Calculated properties

With HSE06-D3(BJ)//r2SCAN+rVV10, we obtain for the etch step (*Si)(*SiH)2SiH → the surface without it + SiH2(g) (SiH2 leaving, with its neighbour's H) on H-terminated Si(110) (one H per surface Si atom) (1.25 nm² cell) (remark: r2SCAN+rVV10 missed its lab check on barriers; a spin crossing wasn't calculated; a structure isn't fully relaxed; for the first to leave a perfect terrace; the products lie above the transition state; the saddle covers only part of the step) an activation barrier of 3.01 eV. Calculations on the etch step (*O)ZrF3 + HF(g) → *OH + ZrF4(g) (HF breaking the last Zr-O back bond; once the site has reacted with 2 HF; Zr in place of the reacting Si atom; the site also has a dative bond to *OH) on α-cristobalite SiO2(101) with 4.9 single silanols per nm² (1.63 nm² cell) with HSE06-D3(BJ)//r2SCAN+rVV10 with a ωB97M-V cluster correction (remark: r2SCAN+rVV10 missed its lab check on barriers; the saddle may be that of another motion) yield an intrinsic activation barrier (referenced to the adsorbed reactants) of 0.74 eV, a barrier height relative to the separated reactants of 0.21 eV, a back-reaction barrier from an intermediate of 0.95 eV and a largest forward energy span between any two states of the reaction profile, including desorption of 1.81 eV.